Calculated properties

defect chalcopyrite ZnGa2Se4, (100) face by r2SCAN+rVV10 -> surface energy σ 0.7 J/m²
Ga5P3Se3 [Pc, no. 7] by r2SCAN+rVV10 -> formation energy per atom -0.6 eV atom⁻¹
TiNiSi [F-43m], temperature: 300, grain: 20 by r²SCAN -> c-axis κ_lat at 300 K from first-principles Boltzmann transport (r²SCAN) 38.34 W/mK
Sc3B3N [P-3m1], spin-orbit: if heavy by r²SCAN -> electrical resistivity of a square nanowire 8 nm wide at 300 K (r2SCAN, with any SOC correction) 24.9 uOhm cm
Li6Mg3CrGe2O12 [Pm, no. 6] by r2SCAN+U -> piezoelectric charge coefficient d33 along the direction of its maximum 14.5 pC/N, maximum longitudinal piezoelectric constant e33 1.17 C m⁻², maximum e31,f 1.14 C m⁻², dh 2.8 pC/N, largest shear piezoelectric strain constant 17.6 pC/N
MgTe8 [C2, no. 5] by HSE06 -> computed min. direct gap 1.15 eV
ordered Cs3CuSiTe3.5Se0.5 [Pm, no. 6] by r²SCAN -> formation energy per atom -0.8 eV atom⁻¹
Zr2RuGe2 [C2/m, no. 12] by r²SCAN -> density 7.98 g/cm3, signed distance to the hull of all other phases (positive above) 60 meV/atom, crystal binding energy relative to isolated atoms 5.89 eV atom⁻¹, electronic density of states at the Fermi level N(EF) 0.36 per eV per atom